DFT results

Formula, Space group, Functional, Remark, Result
SnSSe, P-3m1, rev-vdW-DF2, -, arithmetic mean of the Voigt and Reuss shear moduli 19.73 GPa; Young's modulus E in the Hill approximation 49.35 GPa; C11 108.6 GPa; C12 30.55 GPa; C13 14.97 GPa
Bi4PO4I, C2/m, DFT (LDA), doubtful: it includes the strain energy of another functional's geometry, formation energy per atom -1.11 eV/atom
Li3Cd, Fm-3m, revPBE, without LO-TO splitting, highest-frequency Γ mode without LO–TO splitting 344 1/cm
CsPbClBr2, P4/mmm, DFT-PBE, -, formation energy per atom -1.45 eV/atom